Computed values

Ag$_2$As$_2$S$_3$Te$_3$ (Cm, no. 8) by PBEsol → density of states within about 0.2 eV of the Fermi energy 0.355 states/eV per atom
B2 RuAl, biaxial ε$_∥$ = +1%, (111) plane by PBE → density of states within about 0.2 eV of the Fermi energy 0.797 states/eV per atom, average electron speed at the Fermi level 5.532 10⁵ m/s
MoZrN2 (P-6m2) by PBE (remark: doubtful) → density of states within about 0.2 eV of the Fermi energy 0.503 states/eV per atom
YMo$_4$N$_5$ (P4/mmm, no. 123), [001] axis strained uniaxially by +3% by PBEsol → density of states within about 0.2 eV of the Fermi energy 0.761 states/eV per atom, energy difference ΔE with respect to the unstrained lattice 9.998 meV/atom, uniaxial stress σ (positive in tension) 6.157 GPa
monoclinic CoGe (C2/m), +2.4% biaxial strain in the (001) plane, other dimensions held by PBEsol → density of states within about 0.2 eV of the Fermi energy 0.604 states/eV per atom, energy difference ΔE with respect to the unstrained lattice 16.93 meV/atom, mean in-plane normal stress in the tension-positive convention 8.456 GPa
RuCoNi$_2$ (C2/m, no. 12), at the lattice parameters of FeCoNi$_2$ by LAK → density of states within about 0.2 eV of the Fermi energy 1.269 states/eV per atom, average electron speed at the Fermi level 2.698 10⁵ m/s
WCu (Cmmm, no. 65), at the lattice parameters of WAg by PBEsol → density of states within about 0.2 eV of the Fermi energy 0.734 states/eV per atom, average electron speed at the Fermi level 5.269 10⁵ m/s
AgIn (R-3m) by PBE → density of states within about 0.2 eV of the Fermi energy 0.368 states/eV per atom
GaBC (P-6m2) by LDA → density of states within about 0.2 eV of the Fermi energy 0.269 states/eV per atom, average electron speed at the Fermi level 7.398 10⁵ m/s
Nb$_3$VN$_4$ (Pm$\bar{3}$m, no. 221) by WC → density of states within about 0.2 eV of the Fermi energy 0.573 states/eV per atom, largest single-site spin moment (m$_{max}$) 1.143 μB
Co$_3$Pt$_2$Ni$_3$ (P$\bar{4}$m2, no. 115), biaxial ε$_∥$ = -1.6%, (001) plane by LDA → density of states within about 0.2 eV of the Fermi energy 1.314 states/eV per atom, degree of spin polarisation around E$_F$ -45.04 %, largest single-site spin moment (m$_{max}$) 1.548 μB, energy difference ΔE with respect to the unstrained lattice 5.762 meV/atom, mean in-plane normal stress in the tension-positive convention -5.604 GPa
TaNbCN (Pmm2, no. 25) by PBE → density of states within about 0.2 eV of the Fermi energy 0.550 states/eV per atom, average electron speed at the Fermi level 3.661 10⁵ m/s
VMoS$_3$Se, nanosheet, at the lattice parameters of WMoS$_3$Se by PBEsol → density of states within about 0.2 eV of the Fermi energy 0.596 states/eV per atom
RuNi$_2$AgAl$_4$ (R$\bar{3}$m, no. 166), (0001) plane strained biaxially by +3.6%, remaining dimensions unchanged by PBE → density of states within about 0.2 eV of the Fermi energy 0.339 states/eV per atom, energy difference ΔE with respect to the unstrained lattice 35.65 meV/atom, mean in-plane normal stress in the tension-positive convention 10.84 GPa
ZrGa2-type TiAl$_2$ by PW91 → density of states within about 0.2 eV of the Fermi energy 0.449 states/eV per atom
InSbTeSe (Ima2), on the lattice of InGaTeSe by r2SCAN → density of states within about 0.2 eV of the Fermi energy 0.409 states/eV per atom
B19 WIr by LDA (remark: doubtful: the k-mesh, or the interpolation on it, may be too coarse) → density of states within about 0.2 eV of the Fermi energy 0.587 states/eV per atom, average electron speed at the Fermi level 5.763 10⁵ m/s
Pd$_2$Ni$_2$SiGe$_3$ (Pm, no. 6), biaxial ε$_∥$ = -1%, (001) plane by PBE → density of states within about 0.2 eV of the Fermi energy 0.336 states/eV per atom, energy difference ΔE with respect to the unstrained lattice 1.962 meV/atom, mean in-plane normal stress in the tension-positive convention -1.914 GPa
PdCuAl4 (P4/mmm) by SCAN → density of states within about 0.2 eV of the Fermi energy 0.328 states/eV per atom
AgTl$_4$ (Im$\bar{3}$m, no. 229), pressurized to 2 GPa by PW91 (remark: doubtful) → density of states within about 0.2 eV of the Fermi energy 0.438 states/eV per atom
AuSbSSe (Amm2) by PW91 → density of states within about 0.2 eV of the Fermi energy 0.238 states/eV per atom, average electron speed at the Fermi level 8.076 10⁵ m/s
V$_2$Ni (Fm$\bar{3}$m, no. 225), pressurized to 6 GPa by PBE → density of states within about 0.2 eV of the Fermi energy 1.836 states/eV per atom, average electron speed at the Fermi level 2.423 10⁵ m/s
PtAl2 (I4/mmm), -3% biaxial strain in the (001) plane by PBEsol → density of states within about 0.2 eV of the Fermi energy 0.225 states/eV per atom, average electron speed at the Fermi level 9.665 10⁵ m/s
PdCo2Si6 (P-3m1) by PBEsol → density of states within about 0.2 eV of the Fermi energy 0.249 states/eV per atom
NiAgIn$_3$ (P3m1, no. 156), biaxial ε$_∥$ = +1%, (10$\bar{1}$0) plane by PBE → density of states within about 0.2 eV of the Fermi energy 0.300 states/eV per atom, energy difference ΔE with respect to the unstrained lattice 1.354 meV/atom, mean in-plane normal stress in the tension-positive convention 1.055 GPa
TaNbC$_2$ (R$\bar{3}$m, no. 166), at the lattice parameters of TaMoC$_2$ by WC → density of states within about 0.2 eV of the Fermi energy 0.324 states/eV per atom, average electron speed at the Fermi level 7.743 10⁵ m/s
AuCo2AlO4 (C2/m) by PBEsol → density of states within about 0.2 eV of the Fermi energy 0.356 states/eV per atom
FeRhPdAl (Pmmm, no. 47) by PBEsol (remark: not the ground state) → density of states within about 0.2 eV of the Fermi energy 0.850 states/eV per atom, average electron speed at the Fermi level 2.878 10⁵ m/s, degree of spin polarisation around E$_F$ -58.04 %, largest single-site spin moment (m$_{max}$) 2.927 μB
Mn2CoSn (F-43m) by r2SCAN+rVV10 → density of states within about 0.2 eV of the Fermi energy 0.321 states/eV per atom, average electron speed at the Fermi level 5.693 10⁵ m/s, degree of spin polarisation around E$_F$ 1.31 %, largest single-site spin moment (m$_{max}$) 3.804 μB
NiCu$_2$Al (Cmmm, no. 65), biaxial ε$_∥$ = -3%, (010) plane by rev-vdW-DF2 → density of states within about 0.2 eV of the Fermi energy 0.482 states/eV per atom, average electron speed at the Fermi level 4.991 10⁵ m/s
Au$_4$PdIn$_2$Sn (Pmm2, no. 25) by PBEsol → density of states within about 0.2 eV of the Fermi energy 0.315 states/eV per atom
SbTaP2I2 (P-6m2), at 2 GPa by r2SCAN → density of states within about 0.2 eV of the Fermi energy 0.387 states/eV per atom